We ran r2SCAN on an O atom (neighbours In at 2.05 Å (which has 6 O), In at 2.08 Å (4 O), In at 2.16 Å (6 O); 2.49 Å from the defect) at an O vacancy holding two H (charge +1; as two H on metals; the missing O was bonded to 1 In and 3 Zn; nearest metals In at 1.9 Å, Zn at 2.1 Å, Zn at 2.2 Å, Zn at 2.4 Å and In at 3.3 Å) in amorphous In-Zn-O with In:Zn = 1:3 (remark: a learned potential made the glass; the structure isn't a minimum in HSE06; this form is never the stable one in HSE06) and found that its ¹⁷O isotropic hyperfine coupling constant is -16.3 MHz, its ¹⁷O hyperfine coupling A_xx (smallest-magnitude principal value) is -5.6 MHz, its ¹⁷O hyperfine tensor eigenvalue of second-largest magnitude is -5.8 MHz and its ¹⁷O hyperfine coupling A_zz (largest-magnitude principal value) is -37.5 MHz.
When gaseous TaHCl2 (name: dichlorohydridotantalum) is calculated with PBE0-D3(BJ)//ωB97X-D3(BJ) (remark: the singlet is spin-contaminated, so the true gap is probably about twice this), the electronic energy difference (singlet minus triplet) is 0.25 eV.
We ran r2SCAN+rVV10 on Y-doped wurtzite Al0.75Sc0.25N with Y on 8.33% of cation sites ((0001) epitaxial film, biaxial strain of 0%, alloy modelled by one Al32Sc12Y4N48 SQS, spatially uniform P reversal passing through hexagonal BN-like layers) (remark: this method missed its lab check; real films switch at far lower fields) and found that its intrinsic E_c from the steepest slope of the path (forward) is 25.5 MV/cm and its intrinsic E_c from the steepest slope of the path (backward) is 24.0 MV/cm.
We ran ωB97M-V//ωB97X-D3(BJ) on gaseous SbF2Cl (name: chlorodifluoroantimony) (remark: not checked against measurements) and found that its VIE is 11.54 eV, its adiabatic ionization potential is 11.27 eV, its E(neutral) − E(anion) with both at the neutral equilibrium geometry is 0.20 eV, its adiabatic electron affinity is 1.44 eV and its vertical photodetachment energy of the anion is 3.32 eV.
We ran LDA on wurtzite GaN with Mg on 8.33% of the cation sites and Zr on 8.33% of the cation sites ((0001) film at 0% biaxial strain, one quasi-random Ga40Mg4Zr4N48 cell, single domain) (remark: not checked against measurements) and found that its 33 component of the piezoelectric stress tensor e is 1.31 C/m², its 31 component of the piezoelectric stress tensor e is -0.54 C/m², its 15 component of the piezoelectric stress tensor e is -0.33 C/m² and its effective thin-film piezoelectric coefficient e31,f is -0.98 C/m².
We ran RPBE//rev-vdW-DF2 on the elementary step SiH2Cl2* → SiH2Cl* + Cl* on the Ni-terminated (100) surface of δ-Ni2Si (axes b < a < c) (remark: it probably has a faster way to split) and found that its activation energy from the adsorbed reactant is 0.69 eV and its transition-state energy referenced to the vapor-phase reactant is -0.33 eV.
When the aqueous-phase scission of the Si-C linkage by HF with H3O⁺ in the Si(OSiH3)3-CH3 cluster representing a low-κ organosilicate dielectric (associative route in 1 M pre-associated etchant with 3 extra explicit solvent waters) is calculated with B3LYP-D4/C-PCM (remark: this method missed its lab check), the rise in G at 25 °C evaluated between the same two points as the ωB97M-V barrier is 197.5 kJ mol⁻¹.
When an O atom (bonded to 3 In and 1 Ga; 2.52 Å from the defect) at an O vacancy holding one H (charge -1; as H on metal; the missing O was bonded to 2 In and 2 Ga; nearest metals Ga at 1.8 Å, Ga at 2.2 Å, In at 2.3 Å, In at 2.3 Å and Ga at 3.4 Å) in amorphous 4:1:1 indium-gallium-zinc oxide is calculated with r2SCAN (remark: not checked against measurements; a learned potential made the glass; the structure isn't a minimum in HSE06; it may ionize in a larger cell; metals trap two of the electrons, and in HSE06 such forms are almost never as stable as charge +1; without the cell's charged background, about 0.2 eV higher per unit of positive charge; with the core hole its sign may differ), the O 1s XPS binding energy shift (initial-state approximation) referenced to the mean of all O sites in the defect-free film is 0.01 eV and the O 1s binding energy shift in the initial-state approximation, relative to the same atom without the defect is 0.14 eV.
When the aqueous cleavage of the Si-N bond of Si(NHSiH3)3-NH2 (a cluster model of silicon nitride) by HF with H3O⁺ (3 further explicit waters, etchant at 1 mol/L, its parts already together, associative path) is calculated with PBE0-D3(BJ)/SMD//B3LYP-D4 (remark: this method missed its lab check; ωB97M-V's Si-N barriers are far below those from measured etch rates), the Gibbs energy of activation at 25 °C taken as the largest increase from the reactants or any preceding minimum is 41.3 kJ mol⁻¹ and the log10 of the Eyring rate constant per bond (s⁻¹) at 25 °C and 1 M preassociated etchant is 5.6.
We ran DD-PBE0 on F on O's site in amorphous In2O3 (at an O site originally bonded to In at 2.10 Å, In at 2.18 Å, In at 2.21 Å, In at 2.22 Å, Fermi level at the conduction band minimum, against ½F2 and ½O2) (remark: a learned potential made the glass; not checked against measurements; one site in one model; includes a lasting rearrangement of the glass) and found that its energy required to form the defect in charge state -1 is 0.48 eV.
When AlN(10-10), with one OH on each top Al and one H on each top N, after replacing 4.3 OH per nm² by Cl (surface unit cell of 0.93 nm²) is calculated with r2SCAN+rVV10 (remark: the starting surface has a lower form), the back bonds broken per computational cell is 0.0.
When a C atom (bonded to H, 2 C and Ru; one of 9 alike) of intact adsorbed RuCp2 on (-111)-oriented monoclinic HfO2 after surface hydroxylation (2.3 × 10¹⁴ terminal and 2.3 × 10¹⁴ bridging OH groups/cm²) (adsorbed at a surface density of 0.76 × 10¹⁴ per cm²) is calculated with HSE06 ΔSCF on r2SCAN+rVV10 geometries (remark: not checked against measurements), the core-level C 1s binding-energy shift (relative to C bonded to H, 2 C and Ru in gaseous RuCp2) is -0.46 eV.
We ran transition-state theory on HSE06-D3(BJ)//r2SCAN+rVV10 with a ωB97M-V cluster correction on the etch step (*Ge)2(*SiCl)GeCl + HCl(g) → (*Ge)(*SiCl)GeCl2 + *GeH (HCl breaking the Ge-Ge back bond) on Si0.5Ge0.5(100)-(2×1), with one Cl on each dimer atom (at the Ge that starts bonded to Cl at 2.16, Ge at 2.44, Ge at 2.45 and Si at 2.47 Å, whose 2.45 Å bond breaks, 1.22 nm² cell) (remark: r2SCAN+rVV10 missed its lab check on barriers; a lower path may exist; one random arrangement of the alloy) and found that its decadic logarithm of the barrier-crossing frequency per vacant site in s⁻¹ from the gas at 1 Torr and 25 °C is -29.1, its decadic logarithm of the barrier-crossing frequency per vacant site in s⁻¹ from the gas at 1 Torr and 250 °C is -15.4, its decadic logarithm of the barrier-crossing frequency per vacant site in s⁻¹ from the gas at 1 Torr and 600 °C is -8.0 and its log base 10 of the per-second reaction rate constant of the adsorbed species at 25 °C is -22.7.
We ran transition-state theory on rev-vdW-DF2//r2SCAN+rVV10 on (dimethylamino)trimethylsilane adsorbed on Si3N4 (amorphous, 4.3 F and 4.3 NH per nm² of surface) (1.16 nm² supercell, gas pressure 10 Pa) (remark: not checked against measurements; one patch of a glass that a learned potential made; the slab has a lower form) and found that its log10 of the equilibrium fractional coverage by the intact molecule at 250 °C, ignoring reactions is -8.0.
We ran HSE06 on the As(O) defect in α-tellurium dioxide (remark: the host's gap may be too narrow; not checked against measurements) and found that its charge-state transition level (+3/+1) referenced to the VBM is 2.19 eV, its charge-state transition level (+3/+1) under the CBM is 2.02 eV, its charge-state transition level (+1/-1) referenced to the VBM is 2.24 eV and its charge-state transition level (+1/-1) under the CBM is 1.97 eV.
When O interstitial in an amorphous In-Zn mixed oxide (In:Zn = 1:2 by moles of metal) is calculated with HSE06 (relaxed in HSE06) (remark: a learned potential made the glass; not checked against measurements, and a related check on crystals missed), the standard deviation over sites of the effective correlation energy U is 0.44 eV.
We ran HSE06 on the Tc(Mg) defect in periclase (magnesium oxide) (lowest-energy configuration for each charge state) (remark: the supercell may bias an open shell's anisotropy; not checked against measurements) and found that its one third of the trace of the isotropic elastic dipole tensor, Tr(P)/3, in the +2 charge state with the Fermi energy at the valence-band edge (positive if the defect expands the lattice) is 5.3 eV.
When La-doped wurtzite Al0.83Sc0.17N with La on 4.17% of cation sites (no applied stress, one quasirandom Al38Sc8La2N48 supercell, lowest-energy route found for polarity inversion of 48 f.u., path unconstrained) is calculated with LDA (remark: not checked against measurements), the transition-state energy for polarization switching, relative to the initial polar state is 69.3 meV per formula unit.
When the homogeneous gas-phase protolytic reaction between TiBr4 and H2O2 producing Ti(OOH)Br3 and HBr is calculated with PBE0-D3(BJ)//ωB97X-D3(BJ) (remark: the same calculation in ωB97M-V missed its lab check on activation energies), the Δ‡H at 298 K (singlet PES, referenced to separated reactants) is 13.4 kJ mol⁻¹.
We ran HSE06 at r2SCAN's lattice on the N(i)–C(i) center in diamond cubic silicon (charge -1, Cs symmetry, local vibrational mode: the 2nd highest of 6) and found that its harmonic mode frequency ω (64-site supercell, Brillouin zone sampled at one point) is 1032 1/cm.
When the reaction Hf(CH3)2* + F* + Al(CH3)3(g) → Hf(CH3)3* + AlF(CH3)2(g) at a top Hf atom (originally bonded to 6 F) on amorphous-phase HfOF2 (surface unit cell of 1.39 nm²) is calculated with RPBE//r2SCAN+rVV10 (remark: not checked against measurements; one site of one small amorphous model), the reaction energy of the ligand's uptake is 0.10 eV.
We ran r2SCAN with HSE06 band edges on Gd on Ge's site in GeSi3 (P-4m2) (an ordered alloy) (remark: such peaks were too low in GaN; this method missed its lab check on levels) and found that its PL band maximum ħω_max for radiative capture of a CBM electron in charge state 0 is 0.54 eV.
We ran ωB97M-V//ωB97X-D3(BJ) on gaseous HfCl2(OAc) (name: (acetato)dichlorohafnium) (remark: not checked against measurements) and found that its adiabatic electron affinity is 1.08 eV.
When gaseous YH2⁻ (singlet, anion of: yttrium dihydride) is calculated with r2SCAN-D4//ωB97X-D3(BJ), the electronic energy of the triplet state with respect to the singlet state is 0.26 eV.